Computed values

Crystal & Symmetry & System & Theory & Result \\
\hline
AlY$_{2}$TeSeBr$_{3}$Cl$_{2}$ & C2/c, No. 15 & - & r2SCAN & density 3.51 g/cm³; energy above competing phases 28 meV/atom; cohesive energy 4.22 eV/atom \\
Gd$_{4}$Ba$_{3}$O$_{9}$ & R32, No. 155 & - & r2SCAN & density 6.94 g/cm³; energy above competing phases 33 meV/atom; cohesive energy 6.34 eV/atom \\
TaNi$_{3}$Li$_{3}$O$_{7}$ & R3, No. 146 & - & r²SCAN+U & density 6.36 g/cm³; energy above competing phases 26 meV/atom \\
Ba$_{2}$TlF$_{7}$ & P2$_{1}$/c, No. 14 & - & r²SCAN+rVV10 & density 6.29 g/cm³; energy above competing phases -29 meV/atom; cohesive energy 4.72 eV/atom \\
PbTa$_{2}$C & P6$_{3}$/mmc, No. 194 & - & r2SCAN & density 14.64 g/cm³; energy above competing phases 299 meV/atom; cohesive energy 6.81 eV/atom; states at Fermi level 0.33 per eV per atom \\
In2SnSb2Te2 & R-3m & no spin & r2SCAN & density 6.46 g/cm³; states at Fermi level 0.173 per eV per atom \\
NbVO5 & Pnma & - & r2SCAN & density 3.22 g/cm³; energy above competing phases -35 meV/atom; cohesive energy 6.33 eV/atom \\
HgAg$_{4}$P$_{12}$ & P2$_{1}$/c, No. 14 & - & r2SCAN & density 4.88 g/cm³; energy above competing phases 33 meV/atom; cohesive energy 3.11 eV/atom \\